DFT results

PBE0-D3(BJ)//ωB97X-D3(BJ) predicts that the gas-phase dissociation GeH3(OSiMe3) → GeH3 + OSiMe3 (remark: not checked against measurements) has a bond dissociation energy at 0 K of 4.25 eV.
CCSD(T)//ωB97X-D3(BJ) predicts that the dissociation of gaseous Ir(C2H4)(CO) into Ir(CO) and C2H4 (remark: not checked against measurements) has a bond dissociation energy at 0 K of 1.59 eV.
PBE0-D3(BJ)//ωB97X-D3(BJ) gives the gas-phase dissociation Ge(NHMe)4 → Ge(NHMe)3 + NHMe (remark: not checked against measurements) a bond dissociation energy at 0 K of 3.23 eV.
B2GP-PLYP-D3(BJ)//ωB97X-D3(BJ) predicts that the gas-phase dissociation norbornadiene → C7H7 (SMILES C1=CC2C=C[C]1C2) + H (parent molecule: bicyclo[2.2.1]hepta-2,5-diene) (remark: not checked against measurements) has a bond dissociation energy at 0 K of 4.58 eV.
CCSD(T)//ωB97X-D3(BJ) gives the gas-phase dissociation Si(SiH3)F2 → Si(SiH3)F + F (remark: not checked against measurements) a bond dissociation energy at 0 K of 5.38 eV.
B2GP-PLYP-D3(BJ)//ωB97X-D3(BJ) predicts that the gas-phase dissociation Zr(CH2Ph)Cl3 → ZrCl3 + CH2Ph (remark: not checked against measurements; spin-contaminated) has a bond dissociation energy at 0 K of 3.00 eV.
ωB97M-V//ωB97X-D3(BJ) gives gas-phase TaF2Cl2 fragmenting into TaF2Cl and atomic chlorine (remark: not checked against measurements) a bond dissociation energy at 0 K of 4.17 eV.
B2GP-PLYP-D3(BJ)//ωB97X-D3(BJ) predicts that the dissociation of gaseous B(NCO)3 into B(NCO)2 and NCO (remark: not checked against measurements) has a bond dissociation energy at 0 K of 5.72 eV.
B2GP-PLYP-D3(BJ)//ωB97X-D3(BJ) predicts that the gas-phase dissociation PhNHMe → C7H8N (SMILES C[N]c1ccccc1) + H (parent molecule: N-methylaniline) (remark: not checked against measurements; spin-contaminated) has a bond dissociation energy at 0 K of 3.86 eV.
CCSD(T)//ωB97X-D3(BJ) gives the gas-phase dissociation ZrCl(OMe)2 → ZrCl(OMe) + OCH3 (remark: not checked against measurements; a ground state's spin is unsure) a bond dissociation energy at 0 K of 5.36 eV.
CCSD(T)//ωB97X-D3(BJ) gives the gas-phase dissociation Al(OAc) → Al + OAc (remark: not checked against measurements) a bond dissociation energy at 0 K of 5.43 eV.
ωB97M-V//ωB97X-D3(BJ) predicts that the gas-phase dissociation Sc(OMe) → Sc + OCH3 (remark: not checked against measurements; unsure, as CCSD(T) disagrees) has a bond dissociation energy at 0 K of 4.35 eV.
ωB97M-V//ωB97X-D3(BJ) predicts that the gas-phase dissociation Ti(OMe)2 → Ti(OMe) + OCH3 (remark: not checked against measurements; unsure, as CCSD(T) disagrees; a ground state's spin is unsure) has a bond dissociation energy at 0 K of 4.88 eV.
ωB97M-V//ωB97X-D3(BJ) predicts that gas-phase GeO2 fragmenting into GeO and atomic oxygen (remark: not checked against measurements) has a bond dissociation energy at 0 K of 2.79 eV.
ωB97M-V//ωB97X-D3(BJ) gives the gas-phase dissociation Mo(cod)(CO) → Mo(cod) + CO (cod: 1,5-cyclooctadiene) (remark: not checked against measurements) a bond dissociation energy at 0 K of 1.39 eV.
PBE0-D3(BJ)//ωB97X-D3(BJ) gives the gas-phase dissociation CHClBr → CHBr + Cl (remark: not checked against measurements; a ground state's spin is unsure) a bond dissociation energy at 0 K of 3.94 eV.
r2SCAN-D4//ωB97X-D3(BJ) gives the gas-phase dissociation MeCN → CH2CN + H (parent molecule: acetonitrile) (remark: not checked against measurements) a bond dissociation energy at 0 K of 3.79 eV.
ωB97M-V//ωB97X-D3(BJ) gives the dissociation of gaseous SiF2(NH2)2 into SiF2(NH2) and NH2 (remark: not checked against measurements) a bond dissociation energy at 0 K of 5.10 eV.
CCSD(T)//ωB97X-D3(BJ) gives the dissociation of gaseous SiCl3(SH) into SiCl3 and SH (remark: not checked against measurements) a bond dissociation energy at 0 K of 3.82 eV.
CCSD(T)//ωB97X-D3(BJ) gives the gas-phase dissociation GeMe3I → GeMe3 + I (remark: not checked against measurements) a bond dissociation energy at 0 K of 3.16 eV.
PBE0-D3(BJ)//ωB97X-D3(BJ) gives the gas-phase dissociation WF → W + F (remark: not checked against measurements; a ground state's spin is unsure) a bond dissociation energy at 0 K of 5.25 eV.
r2SCAN-D4//ωB97X-D3(BJ) predicts that gas-phase AlH2(AsH3) fragmenting into AlH(AsH3) and atomic hydrogen (remark: not checked against measurements) has a bond dissociation energy at 0 K of 2.57 eV.
r2SCAN-D4//ωB97X-D3(BJ) predicts that the gas-phase dissociation ZrF → Zr + F (remark: not checked against measurements; a ground state's spin is unsure; an atom's spin-orbit lowering may be too small) has a bond dissociation energy at 0 K of 6.49 eV.
B2GP-PLYP-D3(BJ)//ωB97X-D3(BJ) gives the gas-phase dissociation TiCl4(PMe3) → TiCl4 + PMe3 (remark: not checked against measurements) a bond dissociation energy at 0 K of 0.96 eV.
ωB97M-V//ωB97X-D3(BJ) gives the gas-phase dissociation Ru(MeCp) → Ru + MeCp (remark: not checked against measurements; an atom's spin-orbit lowering may be too small) a bond dissociation energy at 0 K of 3.25 eV.
B2GP-PLYP-D3(BJ)//ωB97X-D3(BJ) gives the gas-phase dissociation Si(OH)(OtBu)3 → Si(OtBu)3 + OH (remark: not checked against measurements) a bond dissociation energy at 0 K of 5.85 eV.
ωB97M-V//ωB97X-D3(BJ) predicts that gas-phase MoCl(OH) fragmenting into Mo(OH) and atomic chlorine (remark: not checked against measurements) has a bond dissociation energy at 0 K of 4.26 eV.
B2GP-PLYP-D3(BJ)//ωB97X-D3(BJ) predicts that the gas-phase dissociation ScH2(NH2) → ScH(NH2) + H (remark: not checked against measurements) has a bond dissociation energy at 0 K of 3.07 eV.
ωB97M-V//ωB97X-D3(BJ) predicts that the gas-phase dissociation Ni(CO)3(CNMe) → Ni(CO)2(CNMe) + CO (CNMe: methyl isocyanide) (remark: not checked against measurements) has a bond dissociation energy at 0 K of 0.95 eV.
ωB97M-V//ωB97X-D3(BJ) predicts that gas-phase PO2F fragmenting into PO2 and atomic fluorine (remark: not checked against measurements) has a bond dissociation energy at 0 K of 5.15 eV.
r2SCAN-D4//ωB97X-D3(BJ) gives the gas-phase dissociation SnCl(NMe2) → Sn(NMe2) + Cl (remark: not checked against measurements) a bond dissociation energy at 0 K of 4.15 eV.
B2GP-PLYP-D3(BJ)//ωB97X-D3(BJ) gives the gas-phase dissociation As(tBu) → As + tBu (remark: not checked against measurements) a bond dissociation energy at 0 K of 2.05 eV.